Calculated properties

orthorhombic HfTeHF (Pmmm, no. 47) was studied in hybrid DFT (HSE06), where its calculated E_gap equals 0.00 eV. Within RPBE, orthorhombic disilicon dinitride oxide (Cmc21, no. 36) is found to have a calculated E_gap of 5.34 eV. monoclinic ScCu3In2O6 (C2/m, no. 12) was studied in hybrid DFT (HSE06), where its calculated E_gap equals 2.41 eV. Within hybrid DFT (HSE06), a trigonal InScO3(11-20) slab (P3m1, no. 156) (11.8 Å film) is found to have a calculated E_gap of 3.52 eV.